a single copper adatom on Al(111) whose surface layer is a quarter Sn was studied in transition-state theory on RPBE with r2SCAN+rVV10's prefactor (remark: not checked against measurements; the adatom is metastable, as it's lower once it enters or rearranges the surface; the added element's arrangement is assumed), where its rate constant k_hop(25 °C) per path, easiest direction equals 3600 s⁻¹, its rate constant k_hop(100 °C) per path, easiest direction equals 230000 s⁻¹, its rate constant k_hop(250 °C) per path, easiest direction equals 2.7e+07 s⁻¹ and its rate constant k_hop(400 °C) per path, easiest direction equals 3.8e+08 s⁻¹.
Within transition-state theory on rev-vdW-DF2 with r2SCAN+rVV10's prefactor, a lone Bi ad-atom directly on TaC(100), with no layer in between (remark: the same calculation in r2SCAN+rVV10 missed its lab check on barriers) is found to have a rate constant k_hop(25 °C) per path, easiest direction of 0.025 s⁻¹, a rate constant k_hop(100 °C) per path, easiest direction of 14 s⁻¹, a rate constant k_hop(250 °C) per path, easiest direction of 18000 s⁻¹ and a rate constant k_hop(400 °C) per path, easiest direction of 960000 s⁻¹.
a lone Au ad-atom directly on InP(110), with no layer in between was studied in transition-state theory on HSE06//r2SCAN+rVV10 with r2SCAN+rVV10's prefactor (remark: the same calculation in r2SCAN+rVV10 missed its lab check on barriers), where its rate constant k_hop(25 °C) per path, easiest direction equals 3.6e+08 s⁻¹, its rate constant k_hop(100 °C) per path, easiest direction equals 1.9e+09 s⁻¹, its rate constant k_hop(250 °C) per path, easiest direction equals 1.2e+10 s⁻¹ and its rate constant k_hop(400 °C) per path, easiest direction equals 3.4e+10 s⁻¹.
Au/Cu(111) (single adatom, 3% biaxial tensile strain) was studied in transition-state theory on r2SCAN+rVV10 (remark: not checked against measurements; only a scale, as the barrier is under 3 kT), where its rate constant k_hop(25 °C) per path, easiest direction equals 6.7e+10 s⁻¹, its rate constant k_hop(100 °C) per path, easiest direction equals 1.2e+11 s⁻¹, its rate constant k_hop(250 °C) per path, easiest direction equals 2.3e+11 s⁻¹ and its rate constant k_hop(400 °C) per path, easiest direction equals 3.4e+11 s⁻¹.
Within transition-state theory on r2SCAN+rVV10, a Ga adatom on W(100) (remark: this method missed its lab check on barriers; the slab's magnetism may be an artefact) is found to have a rate constant k_hop(25 °C) per path, easiest direction of 5.5e-10 s⁻¹, a rate constant k_hop(100 °C) per path, easiest direction of 1.4e-05 s⁻¹, a rate constant k_hop(250 °C) per path, easiest direction of 1.6 s⁻¹ and a rate constant k_hop(400 °C) per path, easiest direction of 980 s⁻¹.
a single Mg atom adsorbed on TiN(111) with a complete O overlayer at the bulk-continuation N sites was studied in transition-state theory on rev-vdW-DF2 with r2SCAN+rVV10's prefactor (remark: the same calculation in r2SCAN+rVV10 missed its lab check on barriers; an idealized termination), where its rate constant k_hop(25 °C) per path, easiest direction equals 800 s⁻¹, its rate constant k_hop(100 °C) per path, easiest direction equals 90000 s⁻¹, its rate constant k_hop(250 °C) per path, easiest direction equals 2e+07 s⁻¹ and its rate constant k_hop(400 °C) per path, easiest direction equals 3.9e+08 s⁻¹.
Within transition-state theory on r2SCAN+rVV10, an adsorbed Pt monomer on compressively strained Ta(110) (3%, biaxial) (remark: not checked against measurements) is found to have a rate constant k_hop(25 °C) per path, easiest direction of 10 s⁻¹, a rate constant k_hop(100 °C) per path, easiest direction of 1700 s⁻¹, a rate constant k_hop(250 °C) per path, easiest direction of 590000 s⁻¹ and a rate constant k_hop(400 °C) per path, easiest direction of 1.5e+07 s⁻¹.
an adsorbed Ag monomer on compressively strained Ir(111) (1.5%, biaxial) was studied in transition-state theory on RPBE with r2SCAN+rVV10's prefactor (remark: not checked against measurements; only a scale, as the barrier is under 3 kT), where its rate constant k_hop(100 °C) per path, easiest direction equals 1.1e+11 s⁻¹, its rate constant k_hop(250 °C) per path, easiest direction equals 2.2e+11 s⁻¹ and its rate constant k_hop(400 °C) per path, easiest direction equals 3.3e+11 s⁻¹.
an isolated Ga adatom on H-passivated Si(111) with one H per top-layer Si atom was studied in transition-state theory on r2SCAN+rVV10 (remark: this method missed its lab check on barriers; may depend on the cell and k-mesh; only a scale, as the barrier is under 3 kT), where its rate constant k_hop(100 °C) per path, easiest direction equals 1.4e+11 s⁻¹, its rate constant k_hop(250 °C) per path, easiest direction equals 2.9e+11 s⁻¹ and its rate constant k_hop(400 °C) per path, easiest direction equals 4.3e+11 s⁻¹.
Within transition-state theory on PBEsol with r2SCAN+rVV10's prefactor, a S adatom on Ag(100) (remark: the same calculation in r2SCAN+rVV10 missed its lab check on barriers) is found to have a rate constant k_hop(25 °C) per path, easiest direction of 0.016 s⁻¹, a rate constant k_hop(100 °C) per path, easiest direction of 12 s⁻¹, a rate constant k_hop(250 °C) per path, easiest direction of 24000 s⁻¹ and a rate constant k_hop(400 °C) per path, easiest direction of 1.6e+06 s⁻¹.
a single Na atom adsorbed on monolayer 1T-ZrS2 was studied in transition-state theory on PBEsol with r2SCAN+rVV10's prefactor (remark: the same calculation in r2SCAN+rVV10 missed its lab check on barriers), where its rate constant k_hop(25 °C) per path, easiest direction equals 1.5e+10 s⁻¹, its rate constant k_hop(100 °C) per path, easiest direction equals 4.3e+10 s⁻¹ and its rate constant k_hop(250 °C) per path, easiest direction equals 1.4e+11 s⁻¹.
a single Cu atom adsorbed on a pseudomorphic Ru bilayer on Pt(111) was studied in transition-state theory on PBEsol with r2SCAN+rVV10's prefactor (remark: not checked against measurements; the added element's arrangement is assumed; only a scale, as the barrier is under 3 kT), where its rate constant k_hop(400 °C) per path, easiest direction equals 2.2e+11 s⁻¹.
a single Mn adatom on Rh(111) was studied in transition-state theory on RPBE with PBEsol's prefactor (remark: the same calculation in r2SCAN+rVV10 missed its lab check on barriers; only a scale, as the barrier is under 3 kT), where its rate constant k_hop(250 °C) per path, easiest direction equals 1.8e+11 s⁻¹ and its rate constant k_hop(400 °C) per path, easiest direction equals 3.1e+11 s⁻¹.
Within transition-state theory on RPBE with r2SCAN+rVV10's prefactor, Al/Ru(0001) (single adatom, 1.5% biaxial tensile strain) (remark: not checked against measurements) is found to have a rate constant k_hop(25 °C) per path, easiest direction of 2.2e+09 s⁻¹, a rate constant k_hop(100 °C) per path, easiest direction of 9.9e+09 s⁻¹, a rate constant k_hop(250 °C) per path, easiest direction of 5.5e+10 s⁻¹ and a rate constant k_hop(400 °C) per path, easiest direction of 1.4e+11 s⁻¹.
Within transition-state theory on rev-vdW-DF2 with r2SCAN+rVV10's prefactor, a lone Mg ad-atom directly on NiAl(110), with no layer in between (remark: the same calculation in r2SCAN+rVV10 missed its lab check on barriers) is found to have a rate constant k_hop(25 °C) per path, easiest direction of 7e+08 s⁻¹, a rate constant k_hop(100 °C) per path, easiest direction of 4.9e+09 s⁻¹, a rate constant k_hop(250 °C) per path, easiest direction of 4.5e+10 s⁻¹ and a rate constant k_hop(400 °C) per path, easiest direction of 1.5e+11 s⁻¹.
a single Pt adatom on V(110) was studied in transition-state theory on PBEsol (remark: the same calculation in r2SCAN+rVV10 missed its lab check on barriers), where its rate constant k_hop(25 °C) per path, easiest direction equals 26000 s⁻¹, its rate constant k_hop(100 °C) per path, easiest direction equals 920000 s⁻¹, its rate constant k_hop(250 °C) per path, easiest direction equals 5.4e+07 s⁻¹ and its rate constant k_hop(400 °C) per path, easiest direction equals 5.1e+08 s⁻¹.
Within transition-state theory on RPBE with PBEsol's prefactor, an Os adatom on Ti(0001) (remark: the same calculation in r2SCAN+rVV10 missed its lab check on barriers) is found to have a rate constant k_hop(25 °C) per path, easiest direction of 4.5e+07 s⁻¹, a rate constant k_hop(100 °C) per path, easiest direction of 3.8e+08 s⁻¹, a rate constant k_hop(250 °C) per path, easiest direction of 4.4e+09 s⁻¹ and a rate constant k_hop(400 °C) per path, easiest direction of 1.7e+10 s⁻¹.
Within transition-state theory on r2SCAN+rVV10 with RPBE's prefactor, a single Au adatom on Co(0001) under 1.5% of biaxial compression (remark: not checked against measurements; only a scale, as the barrier is under 3 kT) is found to have a rate constant k_hop(100 °C) per path, easiest direction of 7.5e+10 s⁻¹, a rate constant k_hop(250 °C) per path, easiest direction of 1.5e+11 s⁻¹ and a rate constant k_hop(400 °C) per path, easiest direction of 2.3e+11 s⁻¹.
Within transition-state theory on RPBE with PBEsol's prefactor, a Ti adatom on Zr(0001) (remark: the same calculation in r2SCAN+rVV10 missed its lab check on barriers; the slab's magnetism may be an artefact; only a scale, as the barrier is under 3 kT) is found to have a rate constant k_hop(25 °C) per path, easiest direction of 1.3e+12 s⁻¹, a rate constant k_hop(100 °C) per path, easiest direction of 1.4e+12 s⁻¹, a rate constant k_hop(250 °C) per path, easiest direction of 1.4e+12 s⁻¹ and a rate constant k_hop(400 °C) per path, easiest direction of 1.4e+12 s⁻¹.
Within transition-state theory on r2SCAN+rVV10 with PBEsol's prefactor, a C adatom on Mo(100) (remark: this method missed its lab check on barriers; probably depends on the cell's size; the slab's magnetism may be an artefact) is found to have a rate constant k_hop(25 °C) per path, easiest direction of 1.9e-17 s⁻¹, a rate constant k_hop(100 °C) per path, easiest direction of 1.8e-11 s⁻¹, a rate constant k_hop(250 °C) per path, easiest direction of 0.00013 s⁻¹ and a rate constant k_hop(400 °C) per path, easiest direction of 0.78 s⁻¹.
Within transition-state theory on r2SCAN+rVV10, a single Au adatom on monolayer WS2 under 3% of biaxial tension (remark: this method missed its lab check on barriers; the prefactor is assumed, and may be tenfold off; only a scale, as the barrier is under 3 kT) is found to have a rate constant k_hop(250 °C) per path, easiest direction of 1.2e+12 s⁻¹ and a rate constant k_hop(400 °C) per path, easiest direction of 2.5e+12 s⁻¹.
Within transition-state theory on rev-vdW-DF2 with r2SCAN+rVV10's prefactor, a lone Bi ad-atom directly on ZrN(100), with no layer in between (remark: the same calculation in r2SCAN+rVV10 missed its lab check on barriers; the program warned about an electronic state) is found to have a rate constant k_hop(25 °C) per path, easiest direction of 0.052 s⁻¹, a rate constant k_hop(100 °C) per path, easiest direction of 29 s⁻¹, a rate constant k_hop(250 °C) per path, easiest direction of 39000 s⁻¹ and a rate constant k_hop(400 °C) per path, easiest direction of 2.1e+06 s⁻¹.
Within transition-state theory on r2SCAN+rVV10 with PBEsol's prefactor, a single Ge adatom on Pd(100) (remark: this method missed its lab check on barriers; the slab's magnetism may be an artefact) is found to have a rate constant k_hop(25 °C) per path, easiest direction of 2.2e-08 s⁻¹, a rate constant k_hop(100 °C) per path, easiest direction of 0.00027 s⁻¹, a rate constant k_hop(250 °C) per path, easiest direction of 12 s⁻¹ and a rate constant k_hop(400 °C) per path, easiest direction of 4700 s⁻¹.